Simulation summary

1. SrNiTeO6 in P312, neutral O vacancy, 27-atom cell: DD-r2SCANH theoretical largest Eg near the Fermi energy 3.193 eV, theoretical highest occupied to lowest unoccupied eigenvalue gap 3.193 eV, net spin magnetisation per cell 2 μ_B, largest local spin magnetic moment μ_spin 0.968 μ_B
2. CdHgZn5Te7 in R3m, neutral Cd antisite on the Zn site (site 5 of 5), 42-atom cell: HSE06 theoretical largest Eg near the Fermi energy 1.344 eV, theoretical highest occupied to lowest unoccupied eigenvalue gap 1.344 eV
3. Cu2GeO3 in Cc, Si substituting for Ge, 25% Si: HSE06 theoretical largest Eg near the Fermi energy 1.877 eV, theoretical highest occupied to lowest unoccupied eigenvalue gap 1.877 eV
4. Bi2Se2Te, S substituting for Se (3-fold site) in a sheet, 25% S: BLYP theoretical largest Eg near the Fermi energy 1.051 eV, theoretical highest occupied to lowest unoccupied eigenvalue gap 1.051 eV
5. FeGa3 (iron trigallide) in P4_2/mnm: HSE06 theoretical largest Eg near the Fermi energy 0.985 eV, theoretical highest occupied to lowest unoccupied eigenvalue gap 0.985 eV
6. TlAt (thallium astatide) in Fm-3m: r2SCAN theoretical largest Eg near the Fermi energy 2.009 eV, theoretical highest occupied to lowest unoccupied eigenvalue gap 2.009 eV
7. H3OBr, neutral H monovacancy in a sheet, 35-atom cell: HISS theoretical largest Eg near the Fermi energy 3.904 eV, theoretical highest occupied to lowest unoccupied eigenvalue gap 2.552 eV, net spin magnetisation per cell 1 μ_B, largest local spin magnetic moment μ_spin 0.479 μ_B
8. CsMnBr3 (cesium manganese bromide) in P6_3/mmc, neutral Br monovacancy, 30-atom cell: WC (remark: not the ground state) theoretical largest Eg near the Fermi energy 1.181 eV, theoretical highest occupied to lowest unoccupied eigenvalue gap 0.033 eV
9. 6H-zinc sulphide, Se substituting for Zn (site 2 of 3), 1 in 18: r2SCAN+rVV10 theoretical largest Eg near the Fermi energy 1.486 eV, theoretical highest occupied to lowest unoccupied eigenvalue gap 1.486 eV; vs measured: undoped ZnS (6H, P63mc): band gap 3.84 eV
10. CaB2O4 (calcium metaborate) in P1, neutral O monovacancy (site 4 of 4), 28-atom cell: DD-RSH-CAM theoretical largest Eg near the Fermi energy 7.244 eV, theoretical highest occupied to lowest unoccupied eigenvalue gap 7.244 eV
11. SrCaY4S8 in R3m, neutral Y vacancy (4-fold site), 28-atom cell: HSE06 (remark: doubtful: the cells may differ in a second way, such as a distortion that only some of them made, so their differences needn't come from the stated change) theoretical largest Eg near the Fermi energy 1.689 eV, theoretical highest occupied to lowest unoccupied eigenvalue gap 1.469 eV, net spin magnetisation per cell 1 μ_B, largest local spin magnetic moment μ_spin 0.475 μ_B
12. Co3Se4O10Cl2 in C2/m, In substituting for Co (site 1 of 2), 1 in 6: HSE06 theoretical largest Eg near the Fermi energy 3.339 eV, theoretical highest occupied to lowest unoccupied eigenvalue gap 0.000 eV, net spin magnetisation per cell 14 μ_B, largest local spin magnetic moment μ_spin 2.713 μ_B